First-principles data

MACE-MPA-0 (machine-learned potential) run on HfNSTi (P6_3mc) finished: elastic constant C44 = 93.04 GPa, ν_VRH = 0.246, aggregate compressional wave velocity V_P = 5.570 km s⁻¹, S-wave velocity of the polycrystalline material = 3.233 km s⁻¹, θ_D from elastic constants = 450.4 K
PET-OMat-S (machine-learned potential) run on ZrTiAs2 (P-6m2) finished: elastic constant C44 = 106.7 GPa, ν_VRH = 0.265, aggregate compressional wave velocity V_P = 5.701 km s⁻¹, S-wave velocity of the polycrystalline material = 3.222 km s⁻¹, θ_D from elastic constants = 399.7 K
MACE-MPA-0 (machine-learned potential) run on ZnCu4S4Te (I-4) finished: elastic constant C44 = 27.63 GPa, ν_VRH = 0.387, aggregate compressional wave velocity V_P = 4.342 km s⁻¹, S-wave velocity of the polycrystalline material = 1.867 km s⁻¹, θ_D from elastic constants = 232.4 K
PET-MAD-S 1.6 (machine-learned potential) run on CsK3Te2 (P-4m2) finished: elastic constant C44 = 4.10 GPa, ν_VRH = 0.313, aggregate compressional wave velocity V_P = 2.654 km s⁻¹, S-wave velocity of the polycrystalline material = 1.385 km s⁻¹, θ_D from elastic constants = 126.1 K
PET-OMat-S (machine-learned potential) run on AlAsGaSb (R3m) finished: elastic constant C44 = 28.58 GPa, ν_VRH = 0.253, Vickers hardness (empirical model) = 4.724 GPa, aggregate compressional wave velocity V_P = 4.569 km s⁻¹, S-wave velocity of the polycrystalline material = 2.627 km s⁻¹, θ_D from elastic constants = 290.0 K
SevenNet-l3i5 (machine-learned potential) run on GaIn4PSb4 (R3m) finished: elastic constant C44 = 13.19 GPa, ν_VRH = 0.338, Vickers hardness (empirical model) = 2.122 GPa, aggregate compressional wave velocity V_P = 3.315 km s⁻¹, S-wave velocity of the polycrystalline material = 1.642 km s⁻¹, θ_D from elastic constants = 170.4 K
PET-OMAD-S (machine-learned potential) run on N4Ta2TiZr (P3m1) finished: elastic constant C44 = 139.2 GPa, ν_VRH = 0.263, aggregate compressional wave velocity V_P = 6.606 km s⁻¹, S-wave velocity of the polycrystalline material = 3.747 km s⁻¹, θ_D from elastic constants = 567.1 K
SevenNet-l3i5 (machine-learned potential) run on B2CuLa2NiRh4 (I4/mmm) finished: elastic constant C44 = 21.25 GPa, ν_VRH = 0.393, aggregate compressional wave velocity V_P = 4.568 km s⁻¹, S-wave velocity of the polycrystalline material = 1.917 km s⁻¹, θ_D from elastic constants = 259.9 K
PET-OMat-S (machine-learned potential) run on C6Ta5Zr (P-3m1) finished: elastic constant C44 = 214.4 GPa, ν_VRH = 0.241, aggregate compressional wave velocity V_P = 6.451 km s⁻¹, S-wave velocity of the polycrystalline material = 3.768 km s⁻¹, θ_D from elastic constants = 551.4 K
PET-OMAD-S+D3(BJ) (machine-learned potential) run on Cd2Ga2S5 (P-3m1) finished: elastic constant C44 = 17.46 GPa, ν_VRH = 0.318
PBEsol run on CSZr2 (R3m) finished: elastic constant C44 = 147.7 GPa, ν_VRH = 0.216, aggregate compressional wave velocity V_P = 7.463 km s⁻¹, S-wave velocity of the polycrystalline material = 4.491 km s⁻¹, θ_D from elastic constants = 599.6 K
Stillinger-Weber (force field) run on Cd3SeTe5Zn3 (P3m1) finished: elastic constant C44 = 20.09 GPa, ν_VRH = 0.310, aggregate compressional wave velocity V_P = 3.724 km s⁻¹, S-wave velocity of the polycrystalline material = 1.954 km s⁻¹, θ_D from elastic constants = 209.4 K
PET-OMat-S (machine-learned potential) run on Ti5WIn2 (I4/mmm) finished: elastic constant C44 = 71.85 GPa, ν_VRH = 0.306, aggregate compressional wave velocity V_P = 4.826 km s⁻¹, S-wave velocity of the polycrystalline material = 2.552 km s⁻¹, θ_D from elastic constants = 324.2 K
PET-MAD-S 1.6 (machine-learned potential) run on Ag2Hg2LaMg (P-3m1) finished: elastic constant C44 = 9.28 GPa, ν_VRH = 0.399
PET-OMat-S+D3(BJ) (machine-learned potential) run on BaMg2P2O8 (R-3) finished: elastic constant C44 = 52.90 GPa, ν_VRH = 0.207, aggregate compressional wave velocity V_P = 6.291 km s⁻¹, S-wave velocity of the polycrystalline material = 3.823 km s⁻¹, θ_D from elastic constants = 546.9 K
PET-OMat-S (machine-learned potential) run on Co3Ga2Sr (P6/mmm) finished: elastic constant C44 = 65.40 GPa, ν_VRH = 0.294, aggregate compressional wave velocity V_P = 4.949 km s⁻¹, S-wave velocity of the polycrystalline material = 2.671 km s⁻¹, θ_D from elastic constants = 353.5 K
EAM (force field) run on NiTa3 (P4/mmm) finished: elastic constant C44 = 76.66 GPa, ν_VRH = 0.353, aggregate compressional wave velocity V_P = 3.791 km s⁻¹, S-wave velocity of the polycrystalline material = 1.807 km s⁻¹, θ_D from elastic constants = 239.9 K
rVV10 run on B2C8HgN8 (P-3m1) finished: elastic constant C44 = 4.91 GPa, ν_VRH = 0.356
PBEsol run on RhTeY (F-43m) finished: elastic constant C44 = 47.35 GPa, ν_VRH = 0.302, aggregate compressional wave velocity V_P = 4.723 km s⁻¹, S-wave velocity of the polycrystalline material = 2.517 km s⁻¹, θ_D from elastic constants = 297.5 K
PET-OMAD-S (machine-learned potential) run on As2GaIn2Sb (I-4m2) finished: elastic constant C44 = 30.04 GPa, ν_VRH = 0.301, Vickers hardness (empirical model) = 3.432 GPa, aggregate compressional wave velocity V_P = 3.780 km s⁻¹, S-wave velocity of the polycrystalline material = 2.018 km s⁻¹, θ_D from elastic constants = 220.2 K
MACE-MPA-0 (machine-learned potential) run on Ge2VW3 (P4/mmm) finished: elastic constant C44 = 61.53 GPa, ν_VRH = 0.353, aggregate compressional wave velocity V_P = 4.707 km s⁻¹, S-wave velocity of the polycrystalline material = 2.243 km s⁻¹, θ_D from elastic constants = 306.6 K
MACE-MPA-0 (machine-learned potential) run on Li2Nb2Se3Te (P3m1) finished: elastic constant C44 = 41.78 GPa, ν_VRH = 0.231, aggregate compressional wave velocity V_P = 4.689 km s⁻¹, S-wave velocity of the polycrystalline material = 2.772 km s⁻¹, θ_D from elastic constants = 340.6 K
SevenNet-0+D3(BJ) (machine-learned potential) run on As3B3GaSb (P3m1) finished: elastic constant C44 = 30.90 GPa, ν_VRH = 0.339, Vickers hardness (empirical model) = 5.839 GPa, aggregate compressional wave velocity V_P = 5.316 km s⁻¹, S-wave velocity of the polycrystalline material = 2.624 km s⁻¹, θ_D from elastic constants = 343.9 K
MACE-MPA-0 (machine-learned potential) run on AuCu5Sn2 (I4/mmm) finished: elastic constant C44 = 32.78 GPa, ν_VRH = 0.383, aggregate compressional wave velocity V_P = 3.807 km s⁻¹, S-wave velocity of the polycrystalline material = 1.660 km s⁻¹, θ_D from elastic constants = 224.4 K